Computed values

With rev-vdW-DF2, we obtain for AlH2(CH3CH(CH3)O) adsorbed on Al-terminated γ-TiAl(110) (remark: some starts fell apart, so it may be short-lived) a zero-point energy change on adsorption of 0.05 eV, a net Bader charge on the adsorbate of -1.02 e, a work function change on adsorption (one adsorbate per 1.37 nm²) of -0.20 eV and a highest harmonic wavenumber of the adsorbate of 3019 cm-1.
With rev-vdW-DF2, we obtain for cyclo[CH2CH2CH2CHCH] adsorbed on Al-terminated RuAl(100) a zero-point energy change on adsorption of -0.04 eV, a net Bader charge on the adsorbate of -1.49 e, a work function change on adsorption (one adsorbate per 1.07 nm²) of 0.31 eV and a highest harmonic wavenumber of the adsorbate of 2971 cm-1.
With rev-vdW-DF2, we obtain for AlF/W(110) a zero-point energy change on adsorption of 0.05 eV, a net Bader charge on the adsorbate of 0.55 e, a work function change on adsorption (one adsorbate per 1.14 nm²) of 0.49 eV and a highest harmonic wavenumber of the adsorbate of 816 cm-1.
With rev-vdW-DF2, we obtain for CH3CH(CH3)NCHCH3 adsorbed on Al/Ni-terminated NiAl(110) a zero-point energy change on adsorption of 0.05 eV, a net Bader charge on the adsorbate of -0.14 e, a work function change on adsorption (one adsorbate per 0.94 nm²) of -1.55 eV and a highest harmonic wavenumber of the adsorbate of 3087 cm-1.